DFT results

* splitting of adsorbed MoO2Br into adsorbed MoO2 and one bromine adatom on the silicon-terminated (10-11) plane of hexagonal MoSi2: rev-vdW-DF2 Mo-Br distance in the transition state (breaking bond) 3.43 Å, magnitude of the transition state's imaginary frequency (rigid slab) 58 cm-1, net Bader charge on the adsorbate in the transition state -2.29 e, zero-point correction to the forward barrier -0.01 eV
* isolated system of one neutral neon atom and one neutral silicon atom, lowest state identified, spin-unrestricted SCF: scalar-relativistic Hartree-Fock (remark: unlike r2SCAN's) net number of unpaired spins (0.1 Å apart) 2, net number of unpaired spins (0.125 Å apart) 2
* Be and Si co-doped wurtzite GaN (8.33% and 8.33% of cation sites, respectively), fully relaxed, single Ga40Be4Si4N48 SQS, single domain: HSE06 hybrid DFT (remark: the same calculation in r2SCAN+rVV10 missed its lab check) piezoelectric constant d33 2.1 pm/V, piezoelectric constant d31 -1.2 pm/V, piezoelectric constant d15 -2.3 pm/V, piezoelectric constant d33,f of a clamped film (along c) 1.54 pm/V
* Si-I, pair made of Pt at a substitutional site and C at a substitutional site, charge 0, C3v symmetry, local vibrational mode: the highest of 2, 2-fold degenerate: PBEsol at r2SCAN's lattice harmonic wavenumber (64-site cell, one k-point) 681 cm-1
* surface step CH3OH* + Br* → CH3O* + HBr* on the (110) face of molybdenum: rev-vdW-DF2 (remark: not checked against measurements) reaction energy (each species adsorbed separately) 0.98 eV
* EtCp-covered Rh(111) surface (1.9 ligands/nm²) with one O adatom added, periodic surface cell of 1.57 square nanometres: rev-vdW-DF2 shortest bond from adsorbate O to surface Rh 2.00 Å
* gas-phase reaction Al(C2H5)2(CH3) → Al(C2H5)(CH3) + C2H5: ωB97M-V//PBE0-D3(BJ) (remark: not checked against measurements) reaction enthalpy at 298 K 329.7 kJ/mol
* the aqueous cleavage of the Ge-O bond of Ge(OH)3-OGe(OH)3 (a cluster model of GeO2) by NH2OH (by its O), 3 further explicit waters, etchant at 1 mol/L, associative path: ωB97M-V/SMD//B3LYP-D4 (remark: this method missed its lab check; the change with temperature is unreliable) Gibbs energy barrier at 80 °C (largest rise from the reactants or any minimum reached first) 65.9 kJ/mol, log10 of the Eyring rate per bond in s⁻¹ (80 °C, 1 mol/L of etchant) 3.1
* Cu2O (Pn-3m), Si on O's site: HSE06 hybrid DFT distance from the Si atom to its nearest neighbour, Cu (charge -2) 2.21 Å, displacement of the Si atom from the lattice site (charge -2) 0.30 Å
* interstitial H in amorphous In-Ga-Zn-O with an In:Ga:Zn atomic ratio of 2:2:1, 3-site average, 1 Ga and 1 Zn neighboring the hydroxyl O, EF = EC, ½H2 reference: HSE06 hybrid DFT (remark: a learned potential made the glass; not checked against measurements) formation energy (charge +1) -0.85 eV
* non-crystalline Si3N4 with surface concentrations [NH2] = 4.3 nm⁻² and [NH] = 4.3 nm⁻², etch step (*N)3Si(NH2) + HF(g) + H2O(g) → (*N)2SiF(NH2) + *NH + H2O(g) (HF breaking the Si-N back bond, with H2O as the proton's relay), Si center with Si-N distances of 1.73, 1.73, 1.79 and 1.79 Å before reaction, 1.79 Å bond cleaved, 1.16 nm² simulation cell: HSE06-D3(BJ)//r2SCAN+rVV10 (remark: not checked against measurements; one patch of a glass that a learned potential made; one site of one small amorphous model; the surface is metastable, as it has a lower form) co-adsorption energy of both molecules before reaction (negative if bound) -1.69 eV, reaction energy (from the separated reactants to the separated products, at the best site found) -1.98 eV
* gas-phase reaction Zr(NMe2)3(OEt) → Zr(NMe2)2(OEt) + NMe2: CCSD(T)//PBE0-D3(BJ) (remark: not checked against measurements) bond dissociation enthalpy at 298 K 368.5 kJ/mol